Computed values

According to DFT-PBEsol, the Ca$_3$Zr$_2$O$_7$ member of the Ruddlesden-Popper homologous series ((001) film at -2% biaxial strain, space group Cmc21, the ideal Ruddlesden-Popper cell's axes a ≤ b) (remark: not checked against measurements) has an average polar shift of Zr in the a direction of 0.034 Å, a site-averaged Zr polar displacement δ$_b$ of 0.034 Å, a mean Zr polar displacement along the c axis of 0.000 Å and an ionic polarisation using formal charges of 12.9 μC cm⁻².